| crystal | symmetry | case | functional | result |
|---|---|---|---|---|
| HfTi3 | - | (0001) film, about 9 Å thick | DFT (PBEsol) | vacuum work function 4.47 eV |
| YScInN3 (yttrium scandium indium nitride) | I4mm, no. 107 | (110) surface plane, 4.7 Å film | PET-MAD-S 1.6 (machine-learned potential) | surface formation energy 1.04 J m-2 |
| CdGeO3 | R-3c, no. 167 | Sb_Ge, 1 in 8 | PET-OMat-S (machine-learned potential) | energy of substitution 0.85 eV |
| Ni6Ge2P (10-10) surface | P-62m, no. 189 | 21.2 Å film | MACE-MPA-0 (machine-learned potential) | surface formation energy 1.58 J m-2 |